{"compound": "SrZnCl4", "space_group": "I41/a", "method": "r²SCAN+rVV10", "bulk over shear modulus": 2.50, "longitudinal sound speed [km/s]": 4.34, "transverse sound speed [km/s]": 2.22, "mean sound speed [km/s]": 2.48, "Debye temperature [K]": 253, "minimum lattice thermal conductivity [W/(m K)]": 0.57}